Simulation summary

| crystal | space group | system | functional | result |
|---|---|---|---|---|
| CsBa₃V₇RuAs₈ | C2, monoclinic | - | r2SCAN | calculated density 5.97 g cm⁻³; energy relative to competing phases 38 meV per atom; E_coh 4.21 eV per atom; density of states at the Fermi energy 0.18 per eV per atom |
| Ba4Zn3Fe2Si3O16 | P1 | - | r2SCAN | site magnetic moment (max.) 3.49 μB; volume magnetization μ_0M 0.00 T; E(lowest non-FM order) − E(FM) -376 meV per magnetic atom |
| Cs₂K₂Tc₂O₃(PO₄)₂ | R3̄m, rhombohedral | - | HSE06 | site magnetic moment (max.) 1.36 μB; volume magnetization μ_0M 0.00 T |
| Zn2TeS | I4/mmm | - | r2SCAN+rVV10 | calculated density 4.54 g cm⁻³; energy relative to competing phases 270 meV per atom; E_coh 2.72 eV per atom |
| SbTe2 | P-3 | no spin | r2SCAN+rVV10 | calculated density 6.15 g cm⁻³; E_coh 2.67 eV per atom |
| V2AlAs3 | P63/mmc | - | r2SCAN+rVV10 | net spin moment 0.00 μB per atom |
| AuVO4 | C2/c | - | the learned potential PET-OMATPES, at its own relaxed structure and not DFT's | MLIP-relaxed volume 15.37 Å³/atom; E_f (MLIP energies, MLIP-relaxed geometries) -1.420 eV per atom; ML-potential decomposition energy (negative if stable, all structures relaxed with the same potential) 18 meV per atom |
| Ag₅SbPON | P1, triclinic | - | r2SCAN+rVV10 | cell volume per atom 17.0 Å³/atom |
| Pb₂Cd₄HfO₈ | I4/mmm, tetragonal | - | r2SCAN | cell volume per atom 15.3 Å³/atom |
| MgAg₂GePo₄ | I4̄, tetragonal | - | r2SCAN | calculated VBM–CBM gap 0.00 eV |
| Ag2Zn2SiO5 | P63 | - | r2SCAN | net spin moment 0.00 μB per atom |
| CrMn2SiC | Cmcm | - | PBEsol | calculated density 6.66 g cm⁻³; energy relative to competing phases 82 meV per atom; density of states at the Fermi energy 0.67 per eV per atom |